* tetragonal Hf5BN4 (I4/m), compare: mixture: PBEsol against the same mixture relaxed again energy above the competing phase assemblage at the GGA-PBEsol level 4 meV atom⁻¹
* rhombohedral Sc3Zr5N8 (R-3m), compare: mixture: PBEsol against the same mixture relaxed again energy above the competing phase assemblage at the GGA-PBEsol level 4 meV atom⁻¹
* cubic CeCu2In (Fm-3m), compare: mixture: PBEsol against the same mixture relaxed again energy above the competing phase assemblage at the GGA-PBEsol level 7 meV atom⁻¹
* hexagonal Mg3BN3, compare: mixture: PBEsol against the same mixture relaxed again energy above the competing phase assemblage at the GGA-PBEsol level 59 meV atom⁻¹
* orthorhombic CaRhSb (Pnma), compare: mixture: PBEsol against the same mixture relaxed again energy above the competing phase assemblage at the GGA-PBEsol level 1 meV atom⁻¹
* cubic MgHf3N4 (Pm-3m), compare: mixture: PBEsol against the same mixture relaxed again energy above the competing phase assemblage at the GGA-PBEsol level -20 meV atom⁻¹
* monoclinic Co3In2O8 (C2/m), compare: mixture: PBEsol against the same mixture relaxed again energy above the competing phase assemblage at the GGA-PBEsol level 18 meV atom⁻¹
* monoclinic CaZrGe2O7 (C2), compare: mixture: PBEsol against the same mixture relaxed again energy above the competing phase assemblage at the GGA-PBEsol level 29 meV atom⁻¹
* rhombohedral Ba2Pd5Au12 (R-3m), compare: mixture: PBEsol against the same mixture relaxed again energy above the competing phase assemblage at the GGA-PBEsol level 9 meV atom⁻¹
* orthorhombic ZrIrZn (Cmcm), compare: mixture: PBEsol against the same mixture relaxed again energy above the competing phase assemblage at the GGA-PBEsol level -107 meV atom⁻¹
* monoclinic Bi5Ir2O12 (C2/m), compare: mixture: PBEsol against the same mixture relaxed again energy above the competing phase assemblage at the GGA-PBEsol level 26 meV atom⁻¹